First-principles data

harmonic transition-state theory on r2SCAN+rVV10//rev-vdW-DF2 predicts that the reaction Al(N(CH3)2)(Me-amd)* → Al(N(CH3)2)* + Me-amd* on Al/Rh-terminated RhAl(110) (Me-amd: N,N'-dimethylacetamidinate) (remark: the same calculation in rev-vdW-DF2 missed its lab check on barriers) has a log10 of the forward rate constant in s⁻¹ (200 °C) of 0.1, a log10 of the forward rate constant in s⁻¹ (300 °C) of 2.2, a log10 of the forward rate constant in s⁻¹ (400 °C) of 3.7 and a log10 of the backward rate constant in s⁻¹ (300 °C, per site at unit coverages) of 6.8. r2SCAN-D4//ωB97X-D3(BJ) predicts that the gas-phase conversion of SiH2Cl2 to SiH2ClOOH via protonolysis by H2O2 with release of HCl (remark: the same calculation in ωB97M-V missed its lab check on activation energies; part of the path wasn't followed, so the barrier may be higher) has an activation enthalpy at 298 K (from separated reactants, singlet path) of 49.6 kJ/mol. r2SCAN ΔSCF on r2SCAN+rVV10 geometries gives an O atom (in C5H2F6O2; bonded to H and C; donating an H bond to O) of reacted hexafluoroacetylacetone (enol) (turned into C6H5F6O2 (with CH3 from the slab, on Si)) on α-cristobalite SiO2(101) with 2.4 OSiMe3 and 2.4 OH per nm² (coverage 0.61 per nm²) (remark: its lab check passed, but had no case like this; one of several forms of this termination; other products may be lower) a core-level O 1s binding energy (from the vacuum level of the adsorbate-free surface, calibrated to one measured line) of 538.29 eV, a core-level O 1s binding-energy shift (relative to the substrate's own line) of 1.02 eV, an initial-state part of the O 1s shift (relative to the substrate's own line) of 0.74 eV and a final-state (screening) part of the O 1s shift (relative to the substrate's own line) of 0.28 eV. ωB97M-V//ωB97X-D3(BJ) gives the gas-phase dissociation WCp(CO)2(NO)⁺ → WCp(CO)2 + NO⁺ (remark: not checked against measurements; far from the other functionals; a ground state's spin is unsure) a dissociation energy at 0 K of 5.64 eV. B2GP-PLYP-D3(BJ)//ωB97X-D3(BJ) predicts that the gas-phase dissociative ionization e⁻ + Ge(CH2Ph)Cl3 → Ge(CH2Ph)Cl2 + Cl⁺ + 2 e⁻ (remark: not checked against measurements) has a thermochemical threshold energy at 0 K of 16.85 eV. transition-state theory on ωB97M(2)//PBE0-D3(BJ) gives the gas-phase reaction Zn(NMe2)2 + H2S → Zn(NMe2)(SH) + HNMe2 (remark: not checked against measurements; the reactants first form a complex; the barrier from the reactants' complex may be much higher) a log10 of the rate per molecule in s⁻¹ under 100 Pa of the co-reactant (200 °C) of 3.8, a log10 of the rate per molecule in s⁻¹ under 100 Pa of the co-reactant (300 °C) of 3.6 and a log10 of the rate per molecule in s⁻¹ under 100 Pa of the co-reactant (400 °C) of 3.5. ωB97M-V//PBE0-D3(BJ) predicts that the gas-phase reaction Si3H8 + HF → SiH(SiH3)2F + H2 has a reaction enthalpy at 298 K of -96.2 kJ/mol, a Gibbs energy of reaction at 298 K and 1 bar of -91 kJ/mol, a Gibbs energy of reaction at 500 K and 1 bar of -89 kJ/mol and a Gibbs energy of reaction at 700 K and 1 bar of -86 kJ/mol. LDA gives Lu-substituted wurtzite Al0.75Sc0.25N (8.33% cation-site substitution) (fully relaxed, single Al32Sc12Lu4N48 SQS, single domain) (remark: the same calculation in r2SCAN+rVV10 missed its lab check) a piezoelectric constant d33 of 26.0 pm/V, a piezoelectric constant d31 of -9.6 pm/V, a piezoelectric constant d15 of -2.9 pm/V and a piezoelectric constant d33,f of a clamped film (along c) of 13.10 pm/V. HSE predicts that La-doped m-ZrO2 (P21/c), 6.25 cat% La, with 1.56% compensating O vacancies (stress-free, Zr30La2O63 SQS supercell, one configuration) (remark: not checked against measurements) has a theoretical band gap (counting any defect levels) of 5.05 eV. ωB97M-V/SMD//B3LYP-D4 predicts that the aqueous cleavage of the Mo-O bond of MoO2(OH)-OMoO2OH (a cluster model of MoO3) by HF2⁻ (3 further explicit waters, etchant at 1 mol/L, a path on which the metal first binds the new group) (remark: this method missed its lab check; rough, as its top isn't a saddle; the metal has fewer neighbors than in many solids, so may react far more easily than its film; the metal may hold too few waters; ωB97M-V's barriers on metals are below measured ones; forms with a further bridge, which can be much lower, were left out) has a gas-phase electronic part of the Gibbs energy barrier at 25 °C of -32.6 kJ/mol, a continuum solvation part of the Gibbs energy barrier at 25 °C of 86.4 kJ/mol, a zero-point part of the Gibbs energy barrier at 25 °C of -9.8 kJ/mol, a thermal enthalpy part of the Gibbs energy barrier at 25 °C of -0.4 kJ/mol and an entropic (-TΔS) part of the Gibbs energy barrier at 25 °C of -1.2 kJ/mol. RPBE//rev-vdW-DF2 predicts that Mo(HCl)(NH2)Cl3 adsorbed on the Mo/N-terminated (001) surface of β-Mo2N (remark: the same calculation in rev-vdW-DF2 missed its lab check) has a formation energy (against Mo(s), HCl(g), NH3(g) and H2(g)) of -3.99 eV. HSE predicts that the point defect N_Ge in Ge (remark: an unsure finite-size correction; spin-orbit coupling matters here, and is left out; may be too deep; a less sure level; this method missed its lab check) has a transition level above valence band (0/-1) of 0.27 eV and a transition level below conduction band (0/-1) of 0.49 eV. ωB97M-V//r2SCAN+rVV10 predicts that the reaction Al* + 3 F* + Al(CH3)3(g) → Al vacancy + AlF2(CH3)(g) + AlF(CH3)2(g) at a top Al atom (originally bonded to 5 F) on amorphous form of AlF3 (surface area of 1.39 nm² per cell) (remark: r2SCAN+rVV10 missed its lab check on which materials etch; one site of one small amorphous model) has an overall reaction energy per atom removed of 3.77 eV. r2SCAN ΔSCF on HSE06 geometries predicts that a Zn atom (bonded to 4 O at 1.97 to 2.07 Å; 6.1 Å into the amorphous InGaZn4O7 from the interface) in a stack of HfO2 on InGaZn4O7 (both amorphous) (remark: atoms' shifts narrowly missed their lab check; one small model of the interface) has a core-level Zn 2p binding-energy shift (relative to the mean line inside the amorphous InGaZn4O7) of 0.31 eV. r2SCAN on HSE06 geometries predicts that the point defect Ti_i in 4H-SiC (4H polytype, charge 0, spin 1, about Cs symmetry, nucleus: Ti with 6 C at 2.13 to 2.36 Å and 6 Si at 2.20 to 2.46 Å, part of the defect and with the most spin) (remark: transition-metal guests' couplings missed their lab check; the ground state is unsure; the orbital term is left out, and may be large; in a test radical the isotropic part was over 25% off the all-electron value) has an axial ⁴⁷Ti hyperfine coupling b (A∥ = a + 2b) of -2.75 MHz. r²SCAN gives the point defect Al_i in beta-Si3N4 a distance from the Al atom to its nearest neighbour, N (charge +3) of 2.26 Å, a distance from the Al atom to its nearest neighbour, N (charge +2) of 2.15 Å, a distance from the Al atom to its nearest neighbour, N (charge +1) of 1.74 Å, a distance from the Al atom to its nearest neighbour, N (charge -3) of 1.84 Å, a distance from the Al atom to its nearest neighbour, N (charge -4) of 1.84 Å and a distance from the Al atom to its nearest neighbour, N (charge -5) of 1.88 Å. r2SCAN ΔSCF predicts that the Al_Hf-Sn_Hf associate in monoclinic HfO2 (charge -3, atom: Sn with 7 O at 2.17 to 2.71 Å, part of the defect) (remark: such values missed their lab check, which had only other elements) has a core-level Sn 3d binding-energy shift (relative to Sn on Hf's site at charge 0) of -2.34 eV, an initial-state part of the Sn 3d shift (relative to Sn on Hf's site at charge 0) of -2.21 eV and a final-state (screening) part of the Sn 3d shift (relative to Sn on Hf's site at charge 0) of -0.13 eV. r2SCAN on r2SCAN+rVV10 geometries predicts that a C atom (bonded to H, C and S, and to Si of the surface; one of 2 alike) of intact adsorbed thiophene on clean (001)-oriented C54 TiSi2 surface (adsorption density 0.64 nm⁻²) (remark: the thin slab distorts; the surface is metastable, as it has a lower form) has a Bader charge of C (ground state) of -0.61 e, a Bader charge of C (with the core hole, counting its charge) of -1.28 e and an adsorbate's gain of Bader electrons with the core hole (which overstates the charge transfer) of 0.69. HSE06 on r2SCAN geometries gives an In atom (bonded to 6 O; to 5 O without the defect; 3.17 Å from the defect) at interstitial H (charge -1; as H on metal; nearest metals Ga at 1.7 Å, In at 1.9 Å, In at 3.0 Å, Ga at 3.0 Å and In at 3.2 Å) in amorphous phase of In-Ga-Zn-O with 2:1:2 cation stoichiometry (remark: such values missed their lab check, which had only other elements; a learned potential made the glass; usually not the lowest form at this charge) a quadrupole coupling C_Q of ¹¹⁵In of -254 MHz. transition-state theory on RPBE with r2SCAN+rVV10's prefactor gives a single Cu adatom at a close-packed step, with Zn in every second site of its edge, of Cu(100) (remark: the same calculation in r2SCAN+rVV10 missed its lab check on barriers; the added element's arrangement is assumed) a rate per path of hopping along the step's foot (25 °C) of 1.2e+07 s⁻¹, a rate per path of hopping along the step's foot (100 °C) of 1.5e+08 s⁻¹, a rate per path of hopping along the step's foot (250 °C) of 2.8e+09 s⁻¹ and a rate per path of hopping along the step's foot (400 °C) of 1.4e+10 s⁻¹. r2SCAN+rVV10 predicts that the reaction Si-Si + H2O → Si-OH + H-Si of one molecule with one Si-Si bond in Si44O66 model of amorphous SiOₓ with x = 1.5 (at one 2.41 Å bond picked for a low transition state, with the attacked Si bonded to 2 O and 2 Si, and the leaving Si to 4 Si at angles of 97°, 118° and 121° to the bond, at the transition state) (remark: the glass is a bond-switching model) has a Bader charge of the attacked Si of 2.26 e, a Bader charge of the leaving Si of 0.36 e, a Bader charge of the molecule's O of -1.41 e and a Bader charge of the transferred H of 0.41 e. r²SCAN gives the undissociated 60° dislocation in CdTe (F-43m, #216) (1/2⟨110⟩(111) slip system, line along ⟨110⟩, most stable core structure found, dipole array with a core–core distance of 22 Å) (remark: the same calculation in HSE06 missed its lab check) a highest filled level above the bulk valence band (over both cores, with a bulk gap of 1.17 eV) of 0.59 eV and a lowest empty level above the bulk valence band (over both cores, with a bulk gap of 1.17 eV) of 1.10 eV. B2GP-PLYP-D3(BJ)//ωB97X-D3(BJ) predicts that the gas-phase ion-pair formation e⁻ + Rh(EtCp)2 → Rh(EtCp)⁺ + EtCp⁻ + e⁻ (remark: not checked against measurements) has a thermochemical threshold energy at 0 K of 8.66 eV. rev-vdW-DF2 gives the reaction TiBr4* + SiCl3* → TiBr3* + SiBrCl3* on Si-terminated TiSi(210) (axes b < c < a) (remark: close to its periodic image, so may depend on the cell's size; a lower path, on which other bonds change too, may exist; the barrier may be too low, as DFT didn't follow the whole path) a Ti-Br distance in the transition state (breaking bond) of 3.17 Å, a Br-Si distance in the transition state (forming bond) of 3.02 Å, a magnitude of the transition state's imaginary frequency (rigid slab) of 71 cm-1, a net Bader charge on the adsorbate in the transition state of -1.36 e and a zero-point correction to the forward barrier of 0.01 eV.